DFT results

## β-Si3N4(0001) with 6.0 NH2 and 6.0 NH per nm², reaction N-H* + Sn(tBu)(NMe2)3 → N-Sn(tBu)(NMe2)2* + HNMe2 (first ligand exchange), 1.50 nm² cell
transition-state theory on rev-vdW-DF2//r2SCAN+rVV10 results
remark: r2SCAN+rVV10 missed its lab check on barriers
log10 surface reaction rate constant (s⁻¹, from the adsorbed state, 100 °C): -2.8
log10 surface reaction rate constant (s⁻¹, from the adsorbed state, 200 °C): 0.5
log10 surface reaction rate constant (s⁻¹, from the adsorbed state, 300 °C): 2.7
log10 surface reaction rate constant (s⁻¹, from the adsorbed state, 400 °C): 4.2

## α-cristobalite SiO2(101) with 4.9 single silanols per nm², reaction O-Mg(C5H5)* + H2O2 → O-Mg(OOH)* + CpH (co-reactant's ligand exchange; following O-H* + MgCp2 → O-Mg(C5H5)* + CpH; the grafted Mg is bonded to one O and one OH of the surface), 1.63 nm² cell
transition-state theory on r2SCAN+rVV10 results
remark: this method missed its lab check on barriers; a lower path may exist; the products lie above the transition state
log10 surface reaction rate constant (s⁻¹, from the adsorbed state, 100 °C): 8.6
log10 surface reaction rate constant (s⁻¹, from the adsorbed state, 200 °C): 9.5
log10 surface reaction rate constant (s⁻¹, from the adsorbed state, 300 °C): 10.0
log10 surface reaction rate constant (s⁻¹, from the adsorbed state, 400 °C): 10.5

## pristine wurtzite ZnO(10-10), reaction ZnEt* → Zn* + Et* (further dissociation; following ZnEt2 → ZnEt* + Et*; the grafted Zn is bonded to one O of the surface), 1.34 nm² cell
transition-state theory on HSE06-D3(BJ)//r2SCAN+rVV10 results
remark: not checked against measurements; a lower path may exist
base-10 logarithm of the barrier-crossing rate constant in s⁻¹ at 100 °C: -18.6
base-10 logarithm of the barrier-crossing rate constant in s⁻¹ at 200 °C: -12.0
base-10 logarithm of the barrier-crossing rate constant in s⁻¹ at 300 °C: -7.7
base-10 logarithm of the barrier-crossing rate constant in s⁻¹ at 400 °C: -4.6

## bare p(2×2) reconstruction of Ge(100), dimers buckled, reaction SiH(NMe2)3 → SiH(NMe2)2* + NMe2* (dissociative adsorption), 1.28 nm² cell
transition-state theory on rev-vdW-DF2//r2SCAN+rVV10 results
remark: r2SCAN+rVV10 missed its lab check on barriers; a higher saddle may lie on the way
log10 k_ads→TS (k in s⁻¹) at 100 °C: 0.0
log10 k_ads→TS (k in s⁻¹) at 200 °C: 2.7
log10 k_ads→TS (k in s⁻¹) at 300 °C: 4.4
log10 k_ads→TS (k in s⁻¹) at 400 °C: 5.7